[DFT-r2SCAN] Mg3TiTa3N8 (magnesium titanium tantalum nitride) [R-3m, #166], neutral Ta-on-Mg antisite defect (Ta_Mg), 30-atom cell: mean outward displacement of first-shell atoms from the defect site = -0.069 Å, largest atomic shift in the host crystal = 0.113 Å
[DFT-r2SCAN] B1 zinc(II) oxide, Na-on-Zn substitution (Na_Zn), 1 in 27: lattice parameter along the a axis = 4.270 Å, average bond length at the dopant site (6 nearest neighbors) = 2.244 Å, volume change per atom = 0.188 %
[SG4] TiPtAuCu [I-4m2], neutral Au vacancy, 32-atom cell, from the pure elements (remark: doubtful: it includes the strain energy of another functional's geometry): E_f = 1.88 eV
[DFT-r2SCAN] Ra-Sn compound Ra2Sn [Fm-3m, #225]: enthalpy of formation = -0.60 eV per atom